When the O atom (of those within 4 Å) whose 1s level changes most at an O vacancy holding one H (charge -1; with two electrons trapped on metals) in amorphous GaZnO_x (Ga/Zn = 1/1) is calculated with LAK ΔSCF on r²SCAN geometries (remark: not checked against measurements; a learned potential made the glass; without the cell's charged background, about 0.2 eV higher per unit of positive charge; most sites are probably less stable than at charge +1), the avg. ΔBE(O 1s) (6 sites, vs. mean O BE of the defect-free film) is -0.56 eV, the O 1s core-level binding energy shift relative to the O average in the defect-free film (minimum over 6 sites) is -1.24 eV and the O 1s chemical shift with respect to the average O 1s binding energy in the defect-free film, highest of 6 sites is 0.35 eV.
We ran HSE06 ΔSCF on r²SCAN+rVV10 geometries on a surface O atom (bonded to Si, and to Mo of the adsorbate; 0.4 Å below the adsorbate-free surface's top heavy atom) beside the adsorbed product of the step O-Mo(NtBu)2(NMe2)* + O → O-Mo(NtBu)2(NMeCH2)* + OH (earlier: Mo(NtBu)2(NMe2)2 binds at O-H and loses NMe2 as HNMe2) on α-cristobalite SiO2(101) with 4.9 single silanols per nm² (coverage 0.61 per nm²) (remark: its lab check passed, but had no case like this; the product may have lower forms) and found that its O 1s core-electron binding energy (CEBE) from the adsorbate-free substrate's vacuum level on a scale anchored to one measured line is 536.29 eV and its XPS chemical shift of O 1s from the substrate component is -1.66 eV.
When defect complex of Ge_In and H near the interface of amorphous Al2O3 on amorphous In3GaZn2O8 (2.3 Å into the a-In3GaZn2O8 from interface 1) is calculated with HISS (remark: one site in one model; not checked against measurements), the binding energy of H relative to a free H atom (positive if bound), Fermi level at the VBM of amorphous In3GaZn2O8 is 6.38 eV, the energy required to remove the H atom to a free atom, with the Fermi level at midgap of amorphous In3GaZn2O8 is 4.79 eV and the binding energy Eb referenced to an isolated H atom, positive for a bound state, for the Fermi level at the conduction band minimum of amorphous In3GaZn2O8 is 3.19 eV.
We ran a collision-limit estimate on ωB97M(2)//PBE0-D3(BJ) on the gas-phase reaction GeMe2(OMe)2 → GeMe(OMe)2 + Me (remark: not checked against measurements) and found that its log10 of an upper bound on the high-pressure rate constant in s⁻¹ at 200 °C is -19.1, its log10 of an upper bound on the high-pressure rate constant in s⁻¹ at 300 °C is -12.5 and its log10 of an upper bound on the high-pressure rate constant in s⁻¹ at 400 °C is -7.8.